DFT results

Task: estimate the HSE06 on r2SCAN geometries result for an O atom (bonded to 3 In and 2 Ga; 3.79 Å from the defect) at an O vacancy (charge 0; the missing O was bonded to 2 In, 1 Ga and 1 Zn; nearest metals In at 2.1 Å, Zn at 2.2 Å, In at 2.3 Å, Ga at 2.4 Å and Zn at 3.3 Å) in glassy InGaZnO4 (remark: such values missed their lab check; a learned potential made the glass).
Answer: ¹⁷O quadrupolar coupling constant C_Q -3.08 MHz

Q: What does DFT-r2SCAN give for an O atom (bonded to 4 In; 3.31 Å from the defect) at interstitial H (charge -1; as a hydroxyl; nearest metals In at 2.3 Å, In at 2.7 Å, Zn at 2.8 Å, In at 2.8 Å and Zn at 3.0 Å) in amorphous In-Zn mixed oxide with a molar In-to-Zn ratio of 1:1 (remark: such values missed their lab check; a learned potential made the glass; it may ionize in a larger cell; metals trap two of the electrons, and in HSE06 such forms are almost never as stable as charge +1; includes a lasting rearrangement of the glass)?
A: The ¹⁷O quadrupolar coupling constant C_Q is -1.50 MHz and the asymmetry parameter η of the electric field gradient tensor is 0.88.

Q: What does HSE06 on r2SCAN geometries give for an O atom (bonded to 1 In and 2 Ga; 3.32 Å from the defect) at interstitial H (charge -1; as H on metal; nearest metals Ga at 1.6 Å, Zn at 2.0 Å, Ga at 2.6 Å, Ga at 2.9 Å and Ga at 3.0 Å) in amorphous indium gallium zinc oxide with an atomic ratio of In:Ga:Zn = 1:3:2 (remark: such values missed their lab check; a learned potential made the glass; usually not the lowest form at this charge)?
A: The ¹⁷O quadrupolar coupling constant C_Q is 5.31 MHz.

Task: estimate the LAK on r2SCAN geometries result for an O atom (bonded to 2 In and 1 Zn; 3.99 Å from the defect) at interstitial H (charge -1; as H on metal; nearest metals Zn at 1.7 Å, In at 2.0 Å, Ga at 2.7 Å, In at 3.2 Å and In at 3.3 Å) in amorphous indium gallium zinc oxide with an atomic ratio of In:Ga:Zn = 2:1:1 (remark: such values missed their lab check; a learned potential made the glass; usually not the lowest form at this charge; the sign means little, as η is near 1).
Answer: ¹⁷O quadrupolar coupling constant C_Q 4.60 MHz

Task: estimate the DFT-r2SCAN result for an O atom (bonded to 1 In, 1 Ga and 2 Zn; 2.76 Å from the defect) at interstitial H (charge +1; as a hydroxyl; nearest metals Zn at 2.3 Å, Zn at 2.4 Å, In at 2.6 Å, In at 2.6 Å and In at 2.8 Å) in amorphous indium gallium zinc oxide with an atomic ratio of In:Ga:Zn = 3:1:2 (remark: such values missed their lab check; a learned potential made the glass).
Answer: ¹⁷O quadrupolar coupling constant C_Q -2.78 MHz and asymmetry parameter η of the electric field gradient tensor 0.86

Q: What does LAK on r2SCAN geometries give for an O atom (bonded to 1 In, 1 Ga and 2 Zn; 3.19 Å from the defect) at an O vacancy (charge +2; the missing O was bonded to 2 Ga and 1 Zn; nearest metals Zn at 2.6 Å, Ga at 3.0 Å, Zn at 3.1 Å, Ga at 3.1 Å and In at 3.1 Å) in amorphous indium gallium zinc oxide with an atomic ratio of In:Ga:Zn = 1:1:4 (remark: such values missed their lab check; a learned potential made the glass; includes a lasting rearrangement of the glass)?
A: The ¹⁷O quadrupolar coupling constant C_Q is 1.31 MHz.

Task: estimate the DFT-r2SCAN result for an O atom (bonded to 1 Ga and 2 Zn; 3.58 Å from the defect) at an O vacancy (charge +2; the missing O was bonded to 2 Ga and 1 Zn; nearest metals Ga at 1.9 Å, Ga at 2.0 Å, Zn at 2.2 Å, Zn at 3.1 Å and Ga at 3.2 Å) in amorphous Ga-Zn oxide (Ga:Zn = 1:1) (remark: such values missed their lab check; a learned potential made the glass).
Answer: ¹⁷O quadrupolar coupling constant C_Q 4.32 MHz and asymmetry parameter η of the electric field gradient tensor 0.36

Task: estimate the HSE06 on r2SCAN geometries result for an O atom (bonded to 1 In and 2 Ga at 1.83 to 2.14 Å) in amorphous indium gallium zinc oxide with an atomic ratio of In:Ga:Zn = 2:2:1 (pristine, quenched model 7) (remark: such values missed their lab check; a learned potential made the glass; the sign means little, as η is near 1).
Answer: ¹⁷O quadrupolar coupling constant C_Q -5.24 MHz

Q: What does LAK on r2SCAN geometries give for an O atom (neighbours Ga at 1.85 Å (which has 4 O), Ga at 1.99 Å (5 O), In at 2.15 Å (6 O); 2.32 Å from the defect) at interstitial H (charge -1; as H on metal; nearest metals Ga at 1.6 Å, Ga at 2.0 Å, Ga at 2.4 Å, In at 3.1 Å and Ga at 3.2 Å) in amorphous In-Ga mixed oxide with a molar In-to-Ga ratio of 1:5 (remark: such values missed their lab check; a learned potential made the glass; usually not the lowest form at this charge)?
A: The ¹⁷O quadrupolar coupling constant C_Q is 5.46 MHz and the asymmetry parameter η of the electric field gradient tensor is 0.86.

Q: What does HSE06 on r2SCAN geometries give for an O atom (bonded to 2 In, 1 Ga and 1 Zn; 2.79 Å from the defect) at interstitial H (charge +1; as a hydroxyl; nearest metals Ga at 2.3 Å, Zn at 2.4 Å, Ga at 2.8 Å, In at 3.1 Å and Zn at 3.2 Å) in amorphous indium gallium zinc oxide with an atomic ratio of In:Ga:Zn = 4:2:3 (remark: such values missed their lab check; a learned potential made the glass; the sign means little, as η is near 1)?
A: The ¹⁷O quadrupolar coupling constant C_Q is -3.37 MHz.

Task: estimate the LAK on r2SCAN geometries result for an O atom (bonded to 3 Ga at 1.85 to 1.92 Å) in amorphous In-Ga mixed oxide with a molar In-to-Ga ratio of 1:2 (pristine, quenched model 2) (remark: such values missed their lab check; a learned potential made the glass).
Answer: ¹⁷O quadrupolar coupling constant C_Q 5.25 MHz

Task: estimate the DFT-r2SCAN result for an O atom (bonded to 3 In and 1 Ga at 1.95 to 2.22 Å) in amorphous indium gallium zinc oxide with an atomic ratio of In:Ga:Zn = 10:1:1 (pristine, quenched model 3) (remark: such values missed their lab check; a learned potential made the glass).
Answer: ¹⁷O quadrupolar coupling constant C_Q -3.06 MHz and asymmetry parameter η of the electric field gradient tensor 0.59

Q: What does HSE06 on r2SCAN geometries give for an O atom (bonded to 1 In and 3 Zn; 3.69 Å from the defect) at interstitial H (charge +1; as a hydroxyl; nearest metals Zn at 2.5 Å, Zn at 2.5 Å, Zn at 2.6 Å, Zn at 2.6 Å and Zn at 2.6 Å) in amorphous In-Zn mixed oxide with a molar In-to-Zn ratio of 1:3 (remark: such values missed their lab check; a learned potential made the glass; includes a lasting rearrangement of the glass)?
A: The ¹⁷O quadrupolar coupling constant C_Q is 2.48 MHz.

Task: estimate the HSE06 on r2SCAN geometries result for an O atom (bonded to 1 In, 1 Ga and 1 Zn; 3.70 Å from the defect) at interstitial H (charge -1; as a hydroxyl; nearest metals Ga at 2.5 Å, Ga at 2.6 Å, Ga at 2.6 Å, In at 2.7 Å and Ga at 3.4 Å) in amorphous indium gallium zinc oxide with an atomic ratio of In:Ga:Zn = 1:2:1 (remark: such values missed their lab check; a learned potential made the glass; metals trap two of the electrons, and in HSE06 such forms are almost never as stable as charge +1; includes a lasting rearrangement of the glass).
Answer: ¹⁷O quadrupolar coupling constant C_Q 6.63 MHz

Q: What does DFT-r2SCAN give for an O atom (bonded to 3 In and 1 Zn; 3.10 Å from the defect) at an O vacancy (charge 0; the missing O was bonded to 1 In, 1 Ga and 2 Zn; nearest metals Ga at 1.7 Å, In at 1.9 Å, Zn at 2.0 Å, Zn at 2.6 Å and Ga at 2.8 Å) in amorphous In-Ga-Zn oxide (In:Ga:Zn = 2:1:3) (remark: such values missed their lab check; a learned potential made the glass; it may ionize in a larger cell)?
A: The ¹⁷O quadrupolar coupling constant C_Q is 2.87 MHz and the asymmetry parameter η of the electric field gradient tensor is 0.63.

Task: estimate the DFT-r2SCAN result for an O atom (bonded to 4 In; 3.52 Å from the defect) at an O vacancy (charge 0; the missing O was bonded to 4 In; nearest metals In at 2.0 Å, In at 2.0 Å, In at 2.4 Å, In at 2.7 Å and In at 4.0 Å) in glassy In2O3 (remark: such values missed their lab check; a learned potential made the glass; it may ionize in a larger cell).
Answer: ¹⁷O quadrupolar coupling constant C_Q -2.33 MHz and asymmetry parameter η of the electric field gradient tensor 0.66

Task: estimate the HSE06 on r2SCAN geometries result for an O atom (of a hydroxyl; neighbours Zn at 2.00 Å (which has 4 O), Zn at 2.06 Å (4 O), Zn at 2.08 Å (4 O); H at 0.970 Å; 0.97 Å from the defect) at interstitial H (charge -1; as a hydroxyl; nearest metals Zn at 2.4 Å, Ga at 2.5 Å, Zn at 2.5 Å, Zn at 2.5 Å and Ga at 3.0 Å) in amorphous Ga-Zn mixed oxide with a molar Ga-to-Zn ratio of 1:2 (remark: such values missed their lab check; a learned potential made the glass; metals trap two of the electrons, and in HSE06 such forms are almost never as stable as charge +1).
Answer: ¹⁷O quadrupolar coupling constant C_Q -6.31 MHz and asymmetry parameter η of the electric field gradient tensor 0.33

Task: estimate the HSE06 on r2SCAN geometries result for an O atom (bonded to 3 Ga; 3.39 Å from the defect) at an O vacancy holding one H (charge -1; as H on metal; the missing O was bonded to 4 Ga; nearest metals Ga at 1.2 Å, Ga at 1.5 Å, Ga at 3.2 Å, Ga at 3.4 Å and Ga at 3.4 Å) in amorphous Ga2O3 (remark: such values missed their lab check; a learned potential made the glass; metals trap two of the electrons, and in HSE06 such forms are almost never as stable as charge +1).
Answer: ¹⁷O quadrupolar coupling constant C_Q 5.01 MHz

Task: estimate the DFT-r2SCAN result for an O atom (bonded to 2 Ga and 1 Zn; 2.93 Å from the defect) at interstitial H (charge -1; as H on metal; nearest metals Ga at 1.6 Å, Ga at 2.5 Å, Ga at 2.8 Å, Ga at 3.0 Å and Ga at 3.3 Å) in amorphous Ga-Zn mixed oxide with a molar Ga-to-Zn ratio of 5:1 (remark: such values missed their lab check; a learned potential made the glass; usually not the lowest form at this charge).
Answer: ¹⁷O quadrupolar coupling constant C_Q 4.11 MHz and asymmetry parameter η of the electric field gradient tensor 0.54

Task: estimate the r2SCAN with semicore states result for an O atom (bonded to 2 Ga and 1 Zn at 1.85 to 1.94 Å) in amorphous indium gallium zinc oxide with an atomic ratio of In:Ga:Zn = 1:4:1 (pristine, quenched model 2) (remark: such values missed their lab check; a learned potential made the glass).
Answer: ¹⁷O quadrupolar coupling constant C_Q 4.23 MHz

Task: estimate the DFT-r2SCAN result for an O atom (bonded to 2 In and 2 Zn; 3.96 Å from the defect) at an O vacancy holding two H (charge 0; as two H on metals; the missing O was bonded to 4 In; nearest metals In at 2.3 Å, In at 2.6 Å, In at 2.6 Å, In at 2.8 Å and Zn at 3.0 Å) in amorphous In-Zn mixed oxide with a molar In-to-Zn ratio of 1:2 (remark: such values missed their lab check; a learned potential made the glass).
Answer: ¹⁷O quadrupolar coupling constant C_Q -2.47 MHz and asymmetry parameter η of the electric field gradient tensor 0.81

Task: estimate the LAK on r2SCAN geometries result for an O atom (bonded to 2 In and 1 Ga; to 2 In, 1 Ga and 1 Zn without the defect; 2.99 Å from the defect) at an O vacancy (charge +2; the missing O was bonded to 3 In; nearest metals In at 2.5 Å, In at 2.5 Å, In at 2.5 Å, In at 3.3 Å and Zn at 3.4 Å) in amorphous In-Ga-Zn oxide (In:Ga:Zn = 2:1:2) (remark: such values missed their lab check; a learned potential made the glass; includes a lasting rearrangement of the glass).
Answer: ¹⁷O quadrupolar coupling constant C_Q 4.15 MHz

Q: What does LAK on r2SCAN geometries give for an O atom (bonded to 2 Ga and 2 Zn; 2.98 Å from the defect) at interstitial H (charge +1; as a hydroxyl; nearest metals Ga at 2.4 Å, Zn at 2.5 Å, Ga at 2.7 Å, Ga at 2.8 Å and Zn at 2.8 Å) in amorphous Ga-Zn mixed oxide with a molar Ga-to-Zn ratio of 2:1 (remark: such values missed their lab check; a learned potential made the glass)?
A: The ¹⁷O quadrupolar coupling constant C_Q is 3.46 MHz.